formula  system  theory  remark  result
hydroxylated (110) face of rutile SnO₂ with 4.7 terminal OH and 4.7 bridging OH per nm²  reaction O-InMe2* + H2O → O-InMe(OH)* + CH4 (co-reactant's ligand exchange; following O-H* + InMe3 → O-InMe2* + CH4; the grafted In is bonded to one O and one OH of the surface), 1.29 nm² cell  r2SCAN+rVV10  sensitive to the slab's thickness  d(In–O) at the TS (bond formed) 2.50 Å; d(H–O) at the TS (bond formed) 2.34 Å; d(H–C) at the TS (bond formed) 1.39 Å; transition-state interatomic distance of the O–H bond broken in the reaction, smaller of two values 0.97 Å; R(O-H) in the transition-state geometry, longer of the two bonds broken 1.28 Å; transition-state interatomic distance of the In–C bond broken in the reaction 2.31 Å
α-cristobalite SiO₂(101) with 4.9 Q3 silanols (single Si-OH) per nm²  reaction O-InMe2* + O3 → O-InMe(OOOMe)* (oxidant's insertion; following O-H* + InMe3 → O-InMe2* + CH4; the grafted In is bonded to one O and one OH of the surface), 1.63 nm² cell  r2SCAN+rVV10  -  d(In–O) at the TS (bond formed) 2.19 Å; d(C–O) at the TS (bond formed) 2.57 Å; transition-state interatomic distance of the In–C bond broken in the reaction 2.76 Å; lower bound on ν_imag at the transition state 107 cm⁻¹